First-principles data

Rb2CaBr2I2 in I4/mmm by LDA -> volume per atom 37.9 Å³ per atom
manganese cadmium germanide Mn2CdGe in I4mm by PBEsol -> volume per atom 14.5 Å³ per atom
intermetallic LiCaRuGa3 in R3m, +0.75% biaxial strain in the (0001) plane by HISS+SOC -> volume per atom 17.6 Å³ per atom
intermetallic TiRu2AgAl2 in Cmmm by PBEsol -> volume per atom 14.2 Å³ per atom
gallium aluminum phosphide Ga4AlP5 in I-4 by PET-OMAD-S (machine-learned potential) -> volume per atom 20.2 Å³ per atom
SrCa3S4 in P4/mmm, +1.5% uniaxial strain along [110] by r2SCAN -> volume per atom 24.6 Å³ per atom
SnGe in Pmna, +2% uniaxial strain along [010] by GFN1-xTB (tight binding) -> volume per atom 28.5 Å³ per atom
titanium cobalt silicide Ti4CoSi in I422 by r2SCAN -> volume per atom 15.0 Å³ per atom
iron cobalt silicide FeCoSi4 in I422 by r2SCAN -> volume per atom 11.9 Å³ per atom
magnesium cadmium mercury telluride MgCdHg2Te4 in P-42m by revTPSS -> volume per atom 35.1 Å³ per atom
HfTi4S4Se6 in P3m1, -2.4% uniaxial strain along [1-100] by r²SCAN+D3(BJ) -> volume per atom 21.1 Å³ per atom
Sn3Si2Ge in Imm2 by PBEsol -> volume per atom 27.3 Å³ per atom
indium aluminum phosphide InAl2P3 in I-4m2 by GFN1-xTB (tight binding) -> volume per atom 23.1 Å³ per atom
In3Al3P2Sb4 in P3m1, at 6 GPa by LDA -> volume per atom 26.0 Å³ per atom
rubidium copper hafnium sulfide Rb2Cu2HfS4 in C222, +3% uniaxial strain along [001] by r2SCAN -> volume per atom 24.7 Å³ per atom
Al2SbBi in I-42d by LDA -> volume per atom 29.7 Å³ per atom